r2SCAN meta-GGA gives an unsupported (100) film with a thickness of 1.04 nm, made of ruthenium aluminide (Pm-3m) (7 atomic layers, both faces Al-terminated, with 5.6 H atoms/nm² adsorbed in an ordered layer on the top face, 300 K, current along [010], by projection on atomic spheres) a relative contribution of atomic layer 7 from the top (aluminum) to the ballistic conductance of 1.0 %.